Formula; Symmetry; Case; Theory; Remark; Result
amorphous InGaZnO4; -; "Ga atom (bonded to 4 O; 3.52 Å from the defect) at an O vacancy (charge +2; the missing O was bonded to 1 Ga and 3 Zn; nearest metals Zn at 2.1 Å, Zn at 2.1 Å, Ga at 2.1 Å, Zn at 2.3 Å and Ga at 3.1 Å)"; r2SCAN meta-GGA; "not checked against measurements; a learned potential made the glass; without the cell's charged background, about 0.2 eV higher per unit of positive charge; with the core hole its sign may differ"; "initial-state chemical shift of the Ga 1s binding energy from its mean in the defect-free film -0.59 eV; Ga 1s binding energy shift in the initial-state approximation, relative to the same atom without the defect 0.08 eV"
amorphous SiO2 with 4.1×10¹⁴ OH/cm²; -; reaction OH* + HexSH → C6H13S* + H2O (HexSH = hexanethiol), 1.45 nm² supercell, gas pressure 10 Pa; transition-state theory on optB88-vdW//r2SCAN+rVV10; "r2SCAN+rVV10 missed its lab check on sticking probabilities; one patch of a glass that a learned potential made; the slab has a lower form"; "Arrhenius activation energy referenced to the adsorbed state at 250 °C 1.55 eV; log10 of the rate constant from the adsorbed state in s⁻¹ at 250 °C -2.6; decadic logarithm of the reverse reaction rate constant, k in s⁻¹, at 250 °C 6.0; log10 of the reaction probability at 250 °C -9.2"
shorted capacitor of wurtzite Al0.67Sc0.33N (0001) on Ti-ended TiN(111) and under Al(111); -; 8 cation planes thick, ordered alloy with zigzag chains of the rarer cation, rock-salt TiN and fcc Al strained to fit the film, abrupt single-domain model, polarized toward the top interface; r2SCAN+rVV10; not checked against measurements; avg. out-of-plane polar cation–anion offset (bulk) 0.50 Å
two-atom system of uncharged Mo and Sn in free space; -; lowest state found, E_int/Vnn, with Vnn the nuclear repulsion energy; scalar-relativistic r2SCAN; not checked against measurements; "screening function at r = 0.8 Å 0.0158; screening function at r = 0.9 Å 0.0110; screening function at r = 1 Å 0.00784; screening function at r = 1.1 Å 0.00571; screening function at r = 1.2 Å 0.00418; screening function at r = 1.3 Å 0.00305"
heterostructure of monolayer WS2 on polar monolayer CuInP2Se6; -; 2×2 on 1×1 supercell, polar layer strained to match, polarization pointing away from WS2, which sits on the Cu-free side; r2SCAN+rVV10; not checked against measurements; "valence band maximum relative to the vacuum above (at Γ in the supercell's folded zone) -5.909 eV; projected weight of the highest-energy valence band state on layer 1 from the bottom 6 %; projected weight of the highest-energy valence band state on layer 2 from the bottom 94 %; CBM energy vs. upper vacuum level (supercell Γ point) -4.425 eV; wavefunction weight on layer 1 from the bottom at the conduction band edge Ec 98 %; wavefunction weight on layer 2 from the bottom at the conduction band edge Ec 2 %"
4H-SiC; No. 186; phosphorus–hydrogen defect pair (P_Si–H_i), at the k site of the Si sublattice, magnetization 0 μB (charge state +2) and 1 μB (charge state +1), metastable geometry in charge state +1; r2SCAN meta-GGA; "one charge is never the lowest (negative U); it has rearranged away from the named sites; the pair isn't bound at some charges; from an extrapolated curve; such values missed their lab check"; E_rel (q = +1, from the q = +2 geometry) 0.98 eV
insertion SnCl4(g) + SiF2(g) → Sn(SiClF2)Cl3(g); -; -; ωB97M-V//ωB97X-D3(BJ); -; "reaction enthalpy ΔHr (298 K) -159.9 kJ/mol; ΔG_rxn (100 °C, 1 bar) -103.0 kJ/mol; ΔG_rxn (200 °C, 1 bar) -86.9 kJ/mol; ΔG_rxn (300 °C, 1 bar) -70.8 kJ/mol; ΔG_rxn (400 °C, 1 bar) -54.7 kJ/mol"
2H-MoS2; -; fluorine–hydrogen defect pair (F_S–H_i), 2H polytype, at the measured lattice, charge 0, Cs symmetry, local vibrational mode: the 3rd highest of 3, a bend or wag of H across its bonds to Mo and F; RPBE; -; harmonic vibrational frequency 619 cm-1
cyclic C(CHCH)CHCHCHCHCH adsorbed on the Mo(110) surface; -; -; rev-vdW-DF2; -; "shortest C–Mo bond length between adsorbate and surface 2.21 Å; longest C-C bond length in the adsorbate 1.49 Å"
Ru(0001) slab, initially bare, with F surface coverage of 1.3 atoms per square nanometre; -; reaction 1/2 F2(g) → F(surface), lateral cell area of 0.76 nm²; RPBE//r2SCAN+rVV10; r2SCAN+rVV10 missed its lab check; integral reaction energy at this coverage, averaged from zero coverage -2.74 eV
amorphous Al2O3 with 7.2×10¹⁴ OH/cm²; -; "reaction O-H* + WF6 → O-WF5* + HF at a full inhibitor layer of bis(dimethylamino)dimethylsilane (bound by SiMe2(NMe2)2 + H* → SiC4H12N* + C2H7N; 1.8 per nm²), less one molecule per cell,, lateral cell area: 1.11 nm²"; HSE06-D3(BJ)//r2SCAN+rVV10; "not checked against measurements; one patch of a glass that a learned potential made; the slab has a lower form"; "transition-state energy referenced to the reactants at infinite separation -0.30 eV; transition-state energy relative to the adsorbed state 0.75 eV; shift of the transition-state energy by the inhibitor, inhibited less uninhibited surface, each at its best site 0.40 eV"
unsupported 6-cation-layer HfO2 (001) slab cleaved from the tetragonal P42/nmc phase; -; indexed with a = 3.6 Å, b = 3.6 Å, c = 5.2 Å, coverage of 1 H2O per 25 Å² on each surface; LDA on r2SCAN+rVV10 geometries; not checked against measurements; total energy of the corresponding bulk phase relative to the bulk m-phase (P21/c) 114.6 meV per cation
C on Si's site near the interface of SiO2 on the polar faces of 4H-SiC; -; 0.8 Å into the 4H-SiC from interface 1, the Si face, (0001), of 4H-SiC against SiO2, at a site bonded to 3 C + 1 O, Fermi level at the VBM of 4H-SiC, against graphite and Si; r2SCAN meta-GGA; "one site in one model; includes a wider rearrangement of the stack; not checked against measurements"; E^f (q = +2) 4.56 eV
electron-induced fragmentation of gas-phase CoF into F⁺, a neutral cobalt atom and 2 outgoing electrons; -; -; B2GP-PLYP-D3(BJ)//ωB97X-D3(BJ); "not checked against measurements; a ground state's spin is unsure"; thermochemical threshold at 0 K 21.64 eV
Ta2N; No. 164; randomly distributed substitutional Ti on Ta sites, 12.1 defects per 100 lattice sites, i.e. 18% of the Ta sublattice; r2SCAN on PBEsol geometries; -; density of states at the Fermi level 0.42 states/(eV atom)
antiparallel bilayer of SnS2 on H-MoTe2 sliding from AbA BaC to AbA CbA stacking; -; anion positions in capital letters, lowest plane first, strained to remove the lattice mismatch; HSE06-D3(BJ) on r2SCAN+rVV10 geometries; not checked against measurements; "electrostatic potential step change (top − bottom, in vacuum) 27.5 mV; half the magnitude of the change in 2D out-of-plane polarization on switching 0.122 pC/m"
bulk solid CuCl2; C2/m; etch reaction CuCl2(s) + 2 CO(g) → CuCl2(CO)2(g); rev-vdW-DF2//r2SCAN+rVV10; only r2SCAN+rVV10 has a lab check's verdict; energy of the overall reaction per atom removed 0.55 eV
near-interfacial V_O defect containing 2 added F atoms, a-HfO2 on a-InGaZn4O7; -; at a depth of 2.7 Å in amorphous InGaZn4O7 from interface 1; r2SCAN meta-GGA; "one site in one model; includes a wider rearrangement of the stack; a lower structure may be missing; not checked against measurements"; "Eb (positive = bound) vs. 2 isolated interstitial F atoms 6.1 Å into a-InGaZn4O7, EF at the VBM of a-InGaZn4O7 1.87 eV; binding energy, positive = bound, referenced to 2 separate F interstitial atoms 6.1 Å into the amorphous InGaZn4O7, at EF = E_mid(a-InGaZn4O7) 1.87 eV; binding energy (positive if bound) relative to 2 separate atoms of interstitial F 6.1 Å into the amorphous InGaZn4O7, Fermi level at the CBM of amorphous InGaZn4O7 1.87 eV"
Al7InN8; No. 8; molybdenum replacing indium (Mo_In), chemically ordered alloy; HSE06 hybrid DFT; -; "highest stable charge q 3 e; q_min (lowest stable charge state) -1 e"
cyclo[CCHCHCHCH] adsorbed on Al/Ni-terminated NiAl(110) precovered with 12.8 Al per nm²; -; simulation cell of 0.94 nm² in the surface plane; r2SCAN+rVV10//rev-vdW-DF2; the same calculation in rev-vdW-DF2 missed its lab check on clean surfaces; "formation energy w.r.t. CH4(g) + H2(g) 6.53 eV; E_ads − E_ads(clean surface), positive if weaker -0.13 eV"
Si(100)-(2×1), with one Cl on each dimer atom; -; reaction PCl3 → PCl2* + Cl* (opening one of the surface's Si-Si bonds), 1.18 nm² cell, gas at 10 Pa; transition-state theory on r2SCAN+rVV10; this method missed its lab check on sticking probabilities; "Arrhenius activation energy referenced to the adsorbed state at 250 °C 2.25 eV; log10(A / s⁻¹) for the reaction from the adsorbed state at 250 °C 12.3; log10 of the rate constant from the adsorbed state in s⁻¹ at 250 °C -9.3; decadic logarithm of the reverse reaction rate constant, k in s⁻¹, at 250 °C 5.5; base-10 logarithm of the per-site forward rate in s⁻¹ at 250 °C, assuming no reverse reaction -19.1"
rutile GeO2; -; chlorine replacing oxygen (Cl_O); DD-RSH-CAM; "a further charge may be stable; this method missed its lab check"; "highest stable charge q 1 e; q_min (lowest stable charge state) 0.00 e"
single chlorine solute atom on a substitutional site 3.7 Å below the (100) surface of rhodium; -; -; r2SCAN+rVV10 on rescaled rev-vdW-DF2 geometries; the same calculation in rev-vdW-DF2 missed its lab check on pure metals; formation energy of substitutional Cl on the Rh site relative to HCl(g) − 1/2 H2(g) and Rh(s) 3.56 eV
an isolated pair of neutral Zr and Sb atoms; -; lowest electronic state found, classical scattering by the repulsive part of the potential, by centre-of-mass energy; scalar-relativistic CCSD(T); "not checked against measurements; less sure, as one determinant describes the pair poorly"; "transport cross-section σtr at E = 100 eV 5.52 Å²; transport cross-section σtr at E = 300 eV 3.42 Å²; transport cross-section σtr at E = 1000 eV 1.88 Å²; transport cross-section σtr at E = 3000 eV 1.01 Å²"